{"compound": "amorphous indium-zinc oxide (1:2 In:Zn)", "system": "O atom (bonded to 1 In and 3 Zn; 3.68 Å from the defect) at interstitial H (charge +1; as a hydroxyl; nearest metals Zn at 2.2 Å, In at 2.5 Å, In at 2.7 Å, Zn at 2.8 Å and Zn at 2.9 Å)", "method": "HSE06 on r2SCAN geometries", "remark": "such values missed their lab check; a learned potential made the glass", "C_Q (e²qQ/h) of ¹⁷O [MHz]": -3.15}
{"compound": "Si dangling bond with three Si back-bonds in the near-interface region of Si(001) covered by SiO₂, model 3", "system": "0.8 Å into the Si from interface 2, total charge 0, reaction: Si• + HF → Si-F + H", "method": "r²SCAN", "remark": "one path at one site in one model; the released atom ends up bonded, not free; not checked against measurements", "forward reaction barrier [eV]": 1.04}
{"compound": "amorphous SiO2 between TaN(001) electrodes with 4.0 more O per nm²", "system": "interstitial O (3.3 Å into the electrode from the electrode's outer plane; nearest its centre are O at 0.0 Å, Ta at 2.0 Å and Ta at 2.0 Å) in a stack", "method": "PBEsol on r2SCAN geometries", "remark": "atoms' shifts narrowly missed their lab check; one small model of the interface; includes a wider rearrangement of the stack", "initial-state ΔBE(Ta 4f) due to the defect (avg. of 2 atoms, 3.5 Å from defect center) [eV]": 0.04}
{"compound": "amorphous SiO2 with 2.1 OSiMe3 and 2.1 OH per nm²", "system": "C atom (in C2HF3O2; bonded to 2 O and C, and to C of the surface) of reacted CF3COOH (turned into C3H4F3O2 (with CH3 from the slab, on Si)), coverage 0.69 per nm²", "method": "PBEsol ΔSCF on r2SCAN+rVV10 geometries", "remark": "its lab check passed, but had no case like this; one small patch, and a learned potential made the glass; the surface is metastable, as it has a lower form; other products may be lower", "C 1s core ionization energy (relative to the vacuum level of the surface with no adsorbate, calibrated using one experimental peak) [eV]": 293.39}
{"compound": "amorphous Hf2Si2O5N2", "system": "reaction Hf-O + NH3 → Hf-NH2 + H-O of one molecule with one Hf-O bond, at one 1.96 Å bond picked for a low product, with the attacked Hf bonded to 6 O, and the leaving O to 2 Hf at an angle of 147° to the bond, with the molecule beside it, before it reacts", "method": "r2SCAN+rVV10", "remark": "a learned potential made the glass; other bonds change too", "net charge on the attacked Hf by Bader partitioning [e]": 2.62, "net atomic charge of the leaving O from Bader analysis [e]": -1.21, "Bader charge q of the N from the incoming molecule [e]": -1.33, "q_Bader(transferred H) [e]": 0.44}
{"compound": "the aqueous oxidation of the Si-H bond of SiH2(SiH3)-H (a cluster model of silicon) by H2O2 with NH3", "system": "3 further explicit waters, etchant at 1 mol/L, its parts already together, multistep oxidation", "method": "B3LYP-D4/C-PCM", "remark": "this method missed its lab check", "Gibbs free energy at 25 °C of the upper point relative to the lower point (points taken from the ωB97M-V barrier) [kJ mol⁻¹]": 108.1}
{"compound": "wurtzite AlN", "system": "Al self-interstitial, μ_tot(q = +3) = 0 μB, μ_tot(q = +2) = 1 μB, q = +2 in a metastable atomic configuration", "method": "HISS", "remark": "one charge is never the lowest (negative U); such values missed their lab check", "photon energy of vertical emission on electron capture at charge +3, if radiative [eV]": 0.69, "vertical electron photoionization energy of the defect in charge state +2 [eV]": 4.15, "Eem^vert (h⁺ capture, initial q = +2) [eV]": 2.47, "optical ionization energy (vertical) for hole detrapping from charge +3 [eV]": 5.93}
{"compound": "amorphous indium-zinc oxide (1:3 In:Zn)", "system": "O atom (bonded to 3 In and 1 Zn; 2.85 Å from the defect) at an O vacancy (charge +2; the missing O was bonded to 1 In and 3 Zn; nearest metals Zn at 2.3 Å, In at 2.3 Å, Zn at 2.6 Å, Zn at 2.7 Å and Zn at 2.7 Å)", "method": "r²SCAN", "remark": "such values missed their lab check; a learned potential made the glass", "C_Q (e²qQ/h) of ¹⁷O [MHz]": 3.33, "electric-field-gradient (EFG) asymmetry η": 0.76}
{"compound": "Au_2/1T-SnS₂ (monolayer)", "system": "without surface reaction", "method": "rev-vdW-DF2", "remark": "the same calculation in r2SCAN+rVV10 missed its lab check", "heaped or upright minus flat-lying energy difference [eV]": -0.01}
{"compound": "wurtzite ZnO", "space_group": "P6₃mc, #186", "system": "S interstitial defect, in the lowest-lying minimum on its diffusion path", "method": "GGA-PBEsol", "remark": "a rival form or path lies close; not checked against measurements", "charge-state +2 relaxation volume, Fermi level pinned to the valence band edge [Å3]": 28.2, "Ω_rel for q = +2 with EF at the conduction-band minimum [Å3]": 31.3}
{"compound": "hexagonal Co", "space_group": "P6₃/mmc, #194", "system": "brittle cleavage on a (0001) plane containing an interstitial boron layer, 4.78 B atoms/nm² (1 per 4 primitive surface cells), charge-neutral supercell, cleaved between atomic layers 1.98 Å apart, B on the relaxed cleavage surface", "method": "GGA-PBEsol", "work function φ (of the face with B) [eV]": 4.65}
{"compound": "4H-SiC", "system": "pair made of a substitutional B impurity at the C site and a substitutional Mg impurity at the Si site, on the quasi-cubic site of C and the quasi-cubic site of Si, net spin 1 μB at charge +2 and 2 μB at charge +1", "method": "HSE", "remark": "it has rearranged away from the named sites; one charge is never the lowest (negative U); the same atoms are lower as another defect; such barriers missed their lab check, and real ones can be far lower", "activation barrier for capture of an electron at charge +2, Marcus model [eV]": 0.74, "Marcus barrier for hole capture in charge state +1 [eV]": 0.61}
{"compound": "(001)Si/HfO₂ structure", "system": "O atom (bonded to 2 Si at 1.64 to 1.74 Å with an angle of 148°; 1.7 Å from the defect's centre; 0.2 Å into the amorphous HfO2 from the interface) at a Si dangling bond (backed by two Si and one O) (charge -1; 0.1 Å into the Si from the interface) in a stack", "method": "HSE", "remark": "one small model of the interface", "ground-state IAO charge of O [e]": -0.89}
{"compound": "Ga₂O₃ in the amorphous state", "system": "Ga atom (bonded to 4 O; 2.76 Å from the defect) at an O vacancy (charge +2; the missing O was bonded to 3 Ga; nearest metals Ga at 1.7 Å, Ga at 2.0 Å, Ga at 2.8 Å, Ga at 3.3 Å and Ga at 3.3 Å)", "method": "r²SCAN", "remark": "not checked against measurements; a learned potential made the glass; includes a lasting rearrangement of the glass; without the cell's charged background, about 0.2 eV higher per unit of positive charge; with the core hole its sign may differ", "initial-state Ga 1s core-level shift (CLS) from the mean Ga binding energy in the defect-free film [eV]": 0.04, "initial-state Ga 1s core-level binding energy shift relative to the same atom in the defect-free structure [eV]": 0.29}
{"compound": "tetragonal HfAl₃", "space_group": "I4/mmm, #139", "system": "substrate-free layer, 1.16 nm thick, parallel to the (101) plane, D0₂₂ structure, 13 atomic layers, Al-terminated on both faces with the cut 0.90 Å above the next Al layer, 300 K, current along [010], projected on atomic spheres", "method": "r²SCAN", "remark": "partly reconstructed from the ideal cut", "proportion of the total ballistic conductance G_bal in atomic plane 1 from the top (a plane of aluminum) [%]": 6.0, "proportion of the total ballistic conductance G_bal in atomic plane 2 from the top (a plane of aluminum) [%]": 2.2, "proportion of the total ballistic conductance G_bal in atomic plane 3 from the top (a plane of hafnium) [%]": 23.1, "proportion of the total ballistic conductance G_bal in atomic plane 4 from the top (a plane of aluminum) [%]": 2.8, "proportion of the total ballistic conductance G_bal in atomic plane 5 from the top (a plane of aluminum) [%]": 2.7, "proportion of the total ballistic conductance G_bal in atomic plane 6 from the top (a plane of aluminum) [%]": 2.3}
{"compound": "α-Al2O3", "space_group": "R-3c", "system": "Cl on O's site next to La on Al's site, charge 0, spin 1/2, about C1 symmetry, nucleus: Al with 5 O at 1.79 to 1.95 Å and 1 Cl at 2.25 Å, 3.4 Å from the atom with the most spin", "method": "r2SCAN on HSE06 geometries", "remark": "this charge is never the stable one", "Voronoi atomic spin population ρ [electrons]": 0.013}